formula	symmetry	case	method	remark	result
orthorhombic ordered Hg₀.₅Zn₀.₅S₀.₅Se₀.₅	P222₁, orthorhombic	point defect Te_{Se}, with 12.5% tellurium	HSE06	-	calculated largest energy gap near the Fermi level 1.065 eV; calculated energy gap between occupied and unoccupied states 1.065 eV
trigonal ordered Sc₀.₂₅In₀.₅Al₀.₂₅N	P3m1, trigonal	point defect Inᵢ (q = 0), calculated in a cell of 32 atoms	HSE06	-	calculated largest energy gap near the Fermi level 0.775 eV; calculated energy gap between occupied and unoccupied states 0.000 eV
monoclinic ordered In₀.₁₂₅Ga₀.₈₇₅P₀.₆₂₅As₀.₃₇₅	Pm, monoclinic	-	r2SCAN	-	calculated largest energy gap near the Fermi level 1.343 eV; calculated energy gap between occupied and unoccupied states 1.343 eV
CdI2-type nickel(IV) oxide	-	point defect Cu_{Ni}, 1-in-9 replacement	HSE06+D3(BJ)	doubtful	calculated largest energy gap near the Fermi level 1.091 eV